At the r2SCAN-D4/SMD//B3LYP-D4 with no outer waters level, the aqueous conversion of [Ce(HO2)3(H2O)4]⁺ (roughly bicapped square antiprismatic, singlet, ligand bound by 3 O and 3 OH, protonated at coordinated O ×3) to [Ce(HO2)3(H2O)3]⁺ (tricapped trigonal prismatic, singlet, ligand bound by 3 O and 3 OH, protonated at coordinated O ×3) (balanced by liquid water; ligand, in any protonation state: peroxide) (remark: not checked against measurements) shows a standard free energy change ΔG° at 25 °C of 2.5 kJ mol⁻¹. According to RPBE//rev-vdW-DF2, the decomposition of surface-bound CHCHCHC to surface-bound CCHCHC and hydrogen adatom on Mo(110) has a forward barrier Ea,fwd, referenced to the adsorbed reactant of 0.66 eV. At the DFT (PBEsol) level, wurtzite GaN with Y on 16.7% of the cation sites (stress-free, one quasi-random Ga40Y8N48 cell, single domain) (remark: not checked against measurements) shows a piezoelectric modulus e33 of 1.35 C m⁻², a piezoelectric modulus e31 of -0.57 C m⁻², a piezoelectric modulus e15 of -0.34 C m⁻² and a thin-film piezoelectric stress constant e31,f (clamped) of -1.13 C m⁻². According to RPBE on rescaled rev-vdW-DF2 geometries, a single Pd-for-Si substitution in the top atomic layer of the Si-terminated (112) facet of tetragonal-phase MoSi2 (remark: the same calculation in rev-vdW-DF2 missed its lab check on pure metals; metastable, as the impurity lies lower away from the site) has a substitutional formation energy E_form (Pd supplied by solid palladium, Si removed to solid silicon) of 0.14 eV and a segregation energy ΔE_seg referenced to a like site 4.4 Å beneath the surface (negative values favour this site) of -2.07 eV. At the r2SCAN+rVV10 level, the band of the symmetric Si-Cl stretch of Cl bonded to Si (one mode per cell) at the reacting site after the step O-H* + Si2Cl6 → O-Si(SiCl3)Cl2* + HCl (SiCl3 = trichlorosilyl) on amorphous SiO2 with a surface OH density of 4.1 nm⁻² (1.5 nm² per periodic cell) (remark: such values missed their lab check in r2SCAN+rVV10; one small patch, and a learned potential made the glass; the product may have lower forms; less sure, as it couples to atoms that were held) shows an ω_harm of 478 cm-1 and a harmonic band position after H → D exchange of 477 cm-1. At the ωB97M-V//ωB97X-D3(BJ) level, the gas-phase dissociative ionization e⁻ + Rh(MeCp)2 → Rh(MeCp) + MeCp⁺ + 2 e⁻ (remark: not checked against measurements; a ground state's spin is unsure) shows a thermodynamic threshold (T = 0 K) of 11.72 eV. At the r2SCAN+rVV10 level, GeCl4/c-TaN(100), clean surface, distorted (associative (non-dissociative) adsorption at 0.65 nm⁻²) (remark: partly dissociated, with a bond stretched by over 18%; the thin slab distorts; the surface is metastable, as it has a lower form; at best metastable, as a reacted form is lower in r2SCAN+rVV10) shows an adsorbate charge state from Bader charge analysis (net charge, electron gain negative) of -1.44 e and a ΔΦ_ads of 0.85 eV. According to r2SCAN meta-GGA, 3C-SiC (F-43m) with B on 6.25% of the C sites (3.0×10²¹ cm⁻³) (periodic array of neutral dopants, at the undoped r2SCAN lattice, no spin-orbit coupling) (remark: the same calculation in HSE06 missed its lab check) has a calculated carrier-induced bandgap shift at matched hole density (undoped host, uniform neutralising background) of 0.077 eV, a hole optical effective mass (undoped host, same hole concentration, jellium background) of 0.740 mₑ and an unscreened plasma frequency ħω_p (undoped host, same hole density, compensating jellium) of 2.37 eV. According to rev-vdW-DF2, the loss of one O atom from adsorbed CH3CCHC(CH3)O to the Al/Ni-terminated NiAl(110) surface, leaving CH3CCHCCH3* and O* (remark: this method missed its lab check) has a forward barrier Ea,fwd, referenced to the adsorbed reactant of 0.40 eV. At the r2SCAN-D4//ωB97X-D3(BJ) level, the pre-reaction complex of the gas-phase protolysis RhCl(CO)2 + HI → RhI(CO)2 + HCl (total electron spin 0) (remark: not checked against measurements) shows a ΔH(298 K) relative to separated reactants of -73.6 kJ mol⁻¹. At the r2SCAN meta-GGA level, an O atom (bonded to 1 In and 2 Ga; 3.21 Å from the defect) at an O vacancy holding one H (charge +1; as H on metal; the missing O was bonded to 3 In and 1 Ga; nearest metals Ga at 1.7 Å, In at 2.3 Å, In at 2.6 Å, In at 2.7 Å and In at 3.3 Å) in amorphous In-Ga-Zn-O (In:Ga:Zn = 3:1:1) (remark: such values missed their lab check; a learned potential made the glass) shows a ¹⁷O NMR quadrupolar coupling parameter C_Q of 4.87 MHz and a ηQ of 0.66. At the HSE06 hybrid DFT level, a regular Si-O bond near the interface of SiO2 on the polar faces of GaN (1.3 Å into the amorphous SiO2 from interface 1, the Ga face, (0001), of GaN against SiO2, total charge 0, reaction: among the atoms of Si-O + H2, a step that breaks Ga-O and H-H and forms Ga-H and O-H) (remark: one path at one site in one model; a more direct path may be much lower; not checked against measurements) shows an ETS − EIS of 2.58 eV and a barrier height for the reverse reaction of 2.46 eV.